Calculated properties

## MoNb2S5Se (space group No. 8)
SCAN+rVV10 results
DOS near EF (about ±0.2 eV): 0.277 states/eV per atom

## MgTi intermetallic (space group No. 67)
DFT-r2SCAN results
DOS near EF (about ±0.2 eV): 0.518 states/eV per atom
⟨vF⟩: 3.208 10⁵ m/s
orientationally averaged unscreened plasma frequency: 3.533 eV
ρ × λ (directional average): 20.07 10⁻¹⁶ Ω m²

## MgPt2Ga intermetallic (space group No. 139)
DFT-PBEsol results
DOS near EF (about ±0.2 eV): 0.208 states/eV per atom
⟨vF⟩: 10.95 10⁵ m/s
Hill-averaged shear modulus GH: 61.28 GPa
modulus of elasticity (Hill average): 164.3 GPa
elastic stiffness c11: 219.9 GPa
elastic stiffness c12: 169.5 GPa

## Ta4Mo3 intermetallic (space group No. 191)
DFT-r2SCAN results
DOS near EF (about ±0.2 eV): 0.887 states/eV per atom

## LuPdCuSn intermetallic (space group No. 216)
r2SCAN+SOC results
DOS near EF (about ±0.2 eV): 0.305 states/eV per atom
⟨vF⟩: 6.761 10⁵ m/s

## ZrNiAgAl intermetallic (space group No. 187)
DFT-PBEsol results
DOS near EF (about ±0.2 eV): 0.571 states/eV per atom
Hill-averaged shear modulus GH: 61.32 GPa
modulus of elasticity (Hill average): 160.7 GPa
elastic stiffness c11: 223.6 GPa
elastic stiffness c12: 110.5 GPa
elastic stiffness c13: 85.05 GPa

## rubidium palladium copper fluoride Rb2PdCuF6 (space group No. 225)
DFT-PBEsol results
remark: doubtful: the cells may be in different spin or electronic states, so their differences needn't come from the stated change
DOS near EF (about ±0.2 eV): 0.265 states/eV per atom

## CsLiZnF6 (space group P312), on the lattice of CsLiHgF6
PBEsol+D3(BJ) results
DOS near EF (about ±0.2 eV): 1.391 states/eV per atom